KY(TeO<sub>3</sub>)<sub>2</sub> (Pnma, no. 62)
functional: r2SCAN shifted to the HSE06 gap
direct absorption onset at α = 1 μm⁻¹: 4.61 eV
theoretical absorption threshold measured from the band-gap energy: 0.37 eV
direct absorption onset at α = 10 μm⁻¹: 4.86 eV
linear absorption coefficient (direct transitions, 589 nm): 0.00 per μm
ideal PCE at 0.5 μm absorber thickness (direct transitions only): 0.0 %

TlSeO<sub>4</sub> (R32, no. 155)
functional: r2SCAN shifted to the HSE06 gap
direct absorption onset at α = 1 μm⁻¹: 3.90 eV
theoretical absorption threshold measured from the band-gap energy: 0.97 eV
direct absorption onset at α = 10 μm⁻¹: 4.09 eV
linear absorption coefficient (direct transitions, 589 nm): 0.00 per μm
ideal PCE at 0.5 μm absorber thickness (direct transitions only): 0.1 %